Simulation summary

CaBrCl (space group P21/m, no. 11) by r2SCAN+rVV10 -> E_hull 18 meV per atom, energy of cohesion 4.20 eV atom⁻¹, density 2.85 g/cc
Li2GaVO4 (space group P-1) by r2SCAN+U -> E_hull 33 meV per atom, density 4.61 g/cc